## buckled-dimer Si0.5Ge0.5(100)p(2×2) surface without adsorbates, C atom (bonded to 3 H and N; one of 6 alike) of intact adsorbed HfCp(NMe2)3, coverage 0.82 per nm²
r²SCAN+rVV10 results
remark: one random arrangement of the alloy; partly dissociated, with a bond stretched by over 18%; at best metastable, as a reacted form is lower
shortest bond length C-H: 1.09 Å
longest bond length C-H: 1.11 Å
bond length C-N: 1.44 Å
height above the adsorbate-free surface's top heavy atom: 1.2 Å